Calculated properties

Au2CuSn3 [C2/m] by mTASK → density of states within about 0.4 eV of the Fermi level 0.321 states/eV per atom
Ti4GeC2Bi [P-6m2], neutral Ti-on-Bi antisite, 32-atom cell by r2SCAN → density of states within about 0.4 eV of the Fermi level 0.575 states/eV per atom
Mg2HfGa5 [C2/m] by PBEsol (remark: doubtful) → density of states within about 0.4 eV of the Fermi level 0.371 states/eV per atom
RuCo2Ni2Si10 [I4/mmm], Sn-on-Si substitution (next to 2 Co, 2 Ni and 6 Si), 10% Sn doping by SG4 → density of states within about 0.4 eV of the Fermi level 0.315 states/eV per atom